Calculated properties

COS adsorbed on bare Mo(110), coverage 0.89 per nm², intact
functional: r2SCAN+rVV10
remark: partly dissociated, with a bond stretched by over 18%; at best metastable, as a reacted form is lower in r2SCAN+rVV10
d_min(S_ads-Mo_surf): 2.43 Å
d_min(O_ads-Mo_surf): 2.13 Å
d_min(C_ads-Mo_surf): 2.11 Å
largest change in S-C bond length on adsorption: 0.307 Å
largest change in C-O bond length on adsorption: 0.187 Å

BuSH adsorbed on bare β-Mo2N(001), coverage 0.69 per nm², intact
functional: vdW-DF2
remark: the surface is metastable, as it has a lower form; at best metastable, as a reacted form is lower in r2SCAN+rVV10
d_min(S_ads-Mo_surf): 2.61 Å